DFT results

[HSE06] N vacancy near the interface of SiO2 on the polar faces of GaN, 5.9 Å into the GaN from interface 2, the N face, (000-1), of GaN against SiO2, at a site bonded to 4 Ga (remark: one site in one model): shortest distance across the vacancy, Ga-Ga (charge state -1) = 2.68 Å